| compound | space group | theory | remark | conduction-band effective mass [m_0] |
|---|---|---|---|---|
| ordered Rb0.75K0.25NaS | I4mm, #107 | AM05 | - | 0.29 |
| Mg2Zn2S2SeTe | Pm | PBEsol+D3(BJ) | - | 0.19 |
| Zn3WN4 | I-42m | DFT (PBEsol) | doubtful | 0.64 |
| SnZn4Te2Se3 | Cm | rev-vdW-DF2 | - | 0.24 |
| Ba3Sr3P3ICl2 | Cm, #8 | DFT (PBEsol) | doubtful | 0.46 |
| ordered Ba0.25Sr0.5Ca0.25Se0.25S0.75 | Pm, #6 | DFT (r2SCAN) | doubtful | 0.43 |
| GaAl3As2Sb2 | Cm | LAK | - | 0.16 |
| LiHf2N3 | P-3m1 | DFT (r2SCAN) | - | 0.64 |
| Hf2Pt2GeSn | R3m | DFT-LDA | - | 0.88 |
| HgCd5S4Te2 | R3, #146 | DFT (r2SCAN) | - | 0.10 |
| ordered LaOBr0.25Cl0.25I0.5 | I4mm, #107 | DFT (r2SCAN) | doubtful: it relaxed to a cell whose proportions differ from the given one's by over 8% | 0.93 |
| CsRb2MnO4 | I-4, #82 | DFT (PBEsol) | - | 1.28 |
| ordered AlAs0.4Sb0.6 | R3m, #160 | SG4 | - | 0.13 |
| ordered Cd0.5Zn0.5I1.5Br0.5 | P1, #1 | DFT-LDA | - | 0.35 |
| Mg2ZrO4 | C2/m | DFT-LDA | - | 0.64 |
| Ba3La4O9 | R3, #146 | DFT (r2SCAN) | - | 0.65 |